When HgMnSSe (R3m) is calculated with AM05 (remark: doubtful: it relaxed to a cell whose proportions differ from the given one's by over 8%), the V/N is 18.8 Å³/atom.
We ran PBE0@PBE on ordered Ga0.5Al0.5N (R3m) (sheared by +6.75% between the [11-20] and [1-100] axes) and found that its calculated minimum direct band gap is 4.371 eV.
When CoBi2O6 (P1) is calculated with PBE+U, the E_f is -1.34 eV per atom.
We ran PET-OMat-S (machine-learned potential) on HfTaCSi (R3m) and found that its VRH shear modulus G is 43.63 GPa, its Hill Young's modulus EH is 121.0 GPa, its elastic modulus C11 is 262.3 GPa, its elastic modulus C12 is 124.2 GPa, its elastic modulus C13 is 135.8 GPa and its elastic modulus C33 is 290.9 GPa.
We ran SevenNet-l3i5 (machine-learned potential) on TiCoPtAl (P4mm) and found that its E_f is -0.78 eV per atom.
We ran LAK on PbSnSSe (R3m) (-0.8% equibiaxial strain in (0001)) (remark: doubtful: it relaxed to a cell whose proportions differ from the given one's by over 8%) and found that its V/N is 30.5 Å³/atom.
When a sheet of CuInSe2 is calculated with PBEsol+D3(BJ), the ionization potential is 5.14 eV.
We ran PBE0@PBE on LaYAl2O6 (P4/mmm) (uniaxial [001] strain of -1.6%) and found that its calculated band-gap energy is 5.43 eV.
When CsCl-type RuTi is calculated with PET-OMAD-S (machine-learned potential), the VRH shear modulus G is 103.1 GPa, the Hill Young's modulus EH is 265.0 GPa, the elastic modulus C11 is 396.4 GPa, the elastic modulus C12 is 110.9 GPa, the elastic modulus C44 is 82.69 GPa and the Poisson's ratio (Hill) is 0.286.
We ran GGA-PBE on Cu5Co3 (P-6m2) (at a pressure of 12 GPa) and found that its calculated band-gap energy is 0.00 eV.
We ran TPSS on ordered CdS0.5Se0.5 (P4/mmm) (initial space group P4/mmm) and found that its E_f is -0.51 eV per atom.
When MnFe2Ni9 (P-3m1) is calculated with SevenNet-l3i5 (machine-learned potential) (remark: without LO-TO splitting), the highest optical phonon frequency at Γ is 279 cm-1.
When RbAu3PI (P3m1) (sheared by +3% between the [11-20] and [0001] axes) is calculated with SCAN, the calculated band-gap energy is 0.21 eV.
We ran LDA on ordered W0.5Mo0.5Se0.25Te1.75 (Pm) (sheared by +6.75% between the [010] and [001] axes) and found that its calculated band-gap energy is 0.00 eV.
We ran PET-OMat-S (machine-learned potential) on HgZn7SeTe7 (Pm) (+1% uniaxial strain along [001]) and found that its ΔE vs. the undeformed cell is 0.683 meV atom⁻¹ and its uniaxial tensile stress (negative in compression) is 0.738 GPa.
When ordered Ga0.8Al0.2N (Cm) is calculated with GGA-PBE, the V/N is 11.5 Å³/atom.